{"formula": "CaBiGaO5", "sg": "C2/c", "xc": "r²SCAN", "enthalpy of formation [eV atom⁻¹]": -1.93}
{"formula": "ZnAg₃La₂", "sg": "Cm, No. 8", "xc": "r²SCAN", "enthalpy of formation [eV atom⁻¹]": -0.33}
{"formula": "Ca2PtSi", "sg": "Amm2", "xc": "r²SCAN", "enthalpy of formation [eV atom⁻¹]": -0.85}
{"formula": "NpLi₂Cs₂S₄", "sg": "C2/m, No. 12", "xc": "r2SCAN+rVV10", "enthalpy of formation [eV atom⁻¹]": -1.70}
{"formula": "MnK₂Si₃O₈", "sg": "P1, No. 1", "xc": "r2SCAN+U", "enthalpy of formation [eV atom⁻¹]": -2.80}
{"formula": "K₂Ni(C₄O₂S₂)₂·2H₂O", "sg": "P2₁/c, No. 14", "xc": "r2SCAN+rVV10", "enthalpy of formation [eV atom⁻¹]": -0.61}
{"formula": "SnNb₆Te", "sg": "Pm3̄, No. 200", "xc": "r²SCAN", "enthalpy of formation [eV atom⁻¹]": -0.28}
{"formula": "monoclinic WGd₂O₆", "expt.": "formation enthalpy = -2824 kJ/mol", "xc": "r²SCAN", "enthalpy of formation [eV atom⁻¹]": -3.25}
{"formula": "perovskite NiYbO₃", "sg": "P2₁/c, No. 14", "xc": "r2SCAN+U", "enthalpy of formation [eV atom⁻¹]": -2.28}
{"formula": "YPmTl₂Se₄", "sg": "P2/m, No. 10", "xc": "r2SCAN+rVV10", "enthalpy of formation [eV atom⁻¹]": -1.60}
{"formula": "L10 CoNi", "sg": "P4/mmm", "xc": "r²SCAN", "enthalpy of formation [eV atom⁻¹]": -0.01}
{"formula": "KLa2CuS4", "sg": "Cmcm", "xc": "r2SCAN+rVV10", "enthalpy of formation [eV atom⁻¹]": -1.95}